Calculated properties

## BiAcK2S4 in P2/m
PET-MAD-S 1.6 (machine-learned potential) results
lowest optical-branch frequency at the BZ center (negative for an imaginary mode): -27.85 cm⁻¹

## SiSn in P63mc, +3% biaxial strain in the (0001) plane, other dimensions held
WC results
lowest optical-branch frequency at the BZ center (negative for an imaginary mode): 50.08 cm⁻¹

## C10H2Cl2O2S2 in P21/c, 6 GPa
r²SCAN+D3(BJ) results
lowest optical-branch frequency at the BZ center (negative for an imaginary mode): 11.60 cm⁻¹

## GaPd4Pt4 in I4/mmm
GGA-PBEsol results
lowest optical-branch frequency at the BZ center (negative for an imaginary mode): 100.3 cm⁻¹

## HgIrTe4 in P2/m
GGA-PBEsol results
lowest optical-branch frequency at the BZ center (negative for an imaginary mode): 46.37 cm⁻¹

## Ga2AlNAs2 in P3m1
SevenNet-0 (machine-learned potential) results
lowest optical-branch frequency at the BZ center (negative for an imaginary mode): 36.28 cm⁻¹

## Pd2Fe in Pnma
PET-OMat-S (machine-learned potential) results
lowest optical-branch frequency at the BZ center (negative for an imaginary mode): 50.69 cm⁻¹

## AlLuC in Cmcm
GGA-PBEsol results
lowest optical-branch frequency at the BZ center (negative for an imaginary mode): 124.6 cm⁻¹

## ordered ZnHf0.5Zr0.5N2 in P2/m
GGA-PBEsol results
lowest optical-branch frequency at the BZ center (negative for an imaginary mode): 51.11 cm⁻¹
average electronic part of the relative permittivity: 9.713
n_∞ (orientational average): 3.117

## KHCl2 in P21/m
rev-vdW-DF2 results
lowest optical-branch frequency at the BZ center (negative for an imaginary mode): 43.61 cm⁻¹

## C16H22O8 in P-1, 1 GPa
HSE06+D3(BJ) results
lowest optical-branch frequency at the BZ center (negative for an imaginary mode): 54.69 cm⁻¹

## GaCuPd2 in P4/mmm
GGA-PBEsol results
lowest optical-branch frequency at the BZ center (negative for an imaginary mode): 115.7 cm⁻¹

## Ni12WMg3 in P4/mmm
EAM (force field) results
remark: doubtful: it relaxed to a cell whose proportions differ from the given one's by over 8%
lowest optical-branch frequency at the BZ center (negative for an imaginary mode): 38.04 cm⁻¹

## C6H10N22O4 in P-1, 3 GPa
r²SCAN+D3(BJ) results
lowest optical-branch frequency at the BZ center (negative for an imaginary mode): 65.68 cm⁻¹

## NiGe4 in P3121
SevenNet-0 (machine-learned potential) results
lowest optical-branch frequency at the BZ center (negative for an imaginary mode): 53.03 cm⁻¹

## Na2AgCoCl6 in P-3m1
GGA-PBEsol results
lowest optical-branch frequency at the BZ center (negative for an imaginary mode): -81.54 cm⁻¹

## RuNb2 in I4/mcm
SevenNet-l3i5 (machine-learned potential) results
lowest optical-branch frequency at the BZ center (negative for an imaginary mode): 61.98 cm⁻¹

## C2N4O4S3 in C2/c, 1.5 GPa
PET-OMAD-S+D3(BJ) (machine-learned potential) results
lowest optical-branch frequency at the BZ center (negative for an imaginary mode): 51.33 cm⁻¹

## CoRu2W in Pmm2
SevenNet-l3i5 (machine-learned potential) results
lowest optical-branch frequency at the BZ center (negative for an imaginary mode): 64.75 cm⁻¹

## TaNi6As in P4/mmm
MACE-MPA-0 (machine-learned potential) results
lowest optical-branch frequency at the BZ center (negative for an imaginary mode): 93.61 cm⁻¹

## ordered Ta0.5Nb0.5C in C2/m
PET-OMAD-S (machine-learned potential) results
lowest optical-branch frequency at the BZ center (negative for an imaginary mode): 141.1 cm⁻¹

## ScCs2Br5 in P4/mmm
PET-OMAD-S (machine-learned potential) results
lowest optical-branch frequency at the BZ center (negative for an imaginary mode): 36.39 cm⁻¹

## Mo3Zr4 in C2/m
PET-OMat-S (machine-learned potential) results
lowest optical-branch frequency at the BZ center (negative for an imaginary mode): 110.4 cm⁻¹

## vanadium hemicarbide (V2C) in P-3m1
r²SCAN results
lowest optical-branch frequency at the BZ center (negative for an imaginary mode): 221.5 cm⁻¹